First-principles data

compound  symmetry  case  method  density of states within about 0.2 eV of the Fermi level [states/eV per atom]
La6CuSe5  C2/m  (010) surface, 19.1 Å film  HSE06  0.436